Simulation summary

Formula, Case, Functional, Remark, Result
H-Si(111) surface with each top Si atom singly terminated, "etch step (*Si)Si(OH)3 + HCl(g) → *SiH + SiCl(OH)3(g) (HCl breaking the last Si-Si back bond), 1.15 nm² cell", rev-vdW-DF2//r²SCAN+rVV10, r2SCAN+rVV10 missed its lab check on barriers, ΔE‡ relative to the adsorbed reactants 1.21 eV; E_TS (relative to separated reactants) 0.84 eV; reverse activation energy relative to the adsorbed products 1.76 eV
amorphous SiO₂ surface bearing 4.1 OH groups per nm², "reaction C5H9O2* + H* → tBuCOOH at a full inhibitor layer of pivalic acid (bound by tBuCOOH + OH* → C5H9O2* + H2O; 2.8 per nm²), 1.45 nm² cell", r²SCAN+rVV10, "this method missed its lab check on layers' densities and losses; an approximate top, which may be no true saddle; an unconfirmed saddle; one patch of a glass that a learned potential made; the saddle covers only part of the step; the slab has a lower form", energy barrier 1.29 eV
bare (110) face of tungsten, "reaction WCl5 → WCl4* + Cl* at a full inhibitor layer of acetic acid (bound by AcOH → C2H3O2* + ½ H2; 7.4 per nm²), less one molecule per cell,, 1.48 nm² cell", r²SCAN+rVV10, "not checked against measurements; the adsorbed precursor is ionized, so this holds only at about one per cell; the inhibitors move aside, over an unknown barrier", transition-state energy relative to the adsorbed state 1.86 eV
F-terminated Si₀.₅Ge₀.₅(100)-(2×1) surface with one F per dimer atom, "etch step (*Ge)(*GeF)(*Si)SiF + H(g) → (*Ge)(*Si)SiHF + *GeF• (H• breaking the Si-Ge dimer bond, from the Si side), at a site where one Si atom starts bonded to F at 1.59, Si at 2.36, Ge at 2.39, Ge at 2.47 Å, 1.22 nm² cell", r²SCAN+rVV10, this method missed its lab check on barriers; no saddle was found; one random arrangement of the alloy; semilocal DFT tends to lower or remove radicals' barriers, activation energy from the initial state 0.00 eV
a-Si₃N₄ slab terminated by NH₂ (4.3 nm⁻²) and NH (4.3 nm⁻²), "reaction [C5H7O2]* + Mo(NtBu)2(NMe2)2 → NMe2* + [C5H7O2]Mo(NtBu)2(NMe2) (Mo(NtBu)2(NMe2)2 = bis(tert-butylimido)bis(dimethylamido)molybdenum) at a full inhibitor layer of acetylacetone (enol) (bound by Hacac + NH2* → C5H7O2* + NH3; 3.4 per nm²), less one molecule per cell,, 1.16 nm² cell", rev-vdW-DF2//r²SCAN+rVV10, "not checked against measurements; crowded by its periodic images; from a constrained structure, not a true saddle; its edge-sharing tetrahedra may be unusually reactive; one patch of a glass that a learned potential made; the slab has a lower form", transition-state energy relative to the adsorbed state 4.52 eV
otherwise H-passivated Ge(110) surface, "reaction Si2H5* → SiH* + SiH4(g) (elimination from an adsorbed fragment; the group's SiH3 leaves with one of its own H atoms) at two bonded surface atoms (Ge-Si2H5 and Ge-H), 1.36 nm² cell", rev-vdW-DF2//r²SCAN+rVV10, not checked against measurements, "energy barrier 1.53 eV; reverse activation energy from the adsorbed products 0.07 eV; overall activation energy, largest rise from any state to a later one, with desorption included 1.65 eV"
bare (110) face of molybdenum, "reaction RuCpEt(CO)2 → Ru(C5H5)Et(CO)* + CO* (RuCpEt(CO)2 = dicarbonyl(cyclopentadienyl)(ethyl)ruthenium), 1.12 nm² cell", r²SCAN+rVV10, this method missed its lab check on barriers, transition-state energy relative to the adsorbed state 0.14 eV; apparent activation energy relative to the separated reactants -4.16 eV
"amorphous WO₃ with an OH density of 4.1 nm⁻², as a model of native W oxide", "reaction MoCl5 → MoCl4* + Cl*, 1.46 nm² cell", HSE06-D3(BJ)//r²SCAN+rVV10, r2SCAN+rVV10 missed its lab check on barriers; one patch of a glass that a learned potential made; the saddle may be that of another motion, transition-state energy relative to the adsorbed state 0.52 eV; apparent activation energy relative to the separated reactants -0.95 eV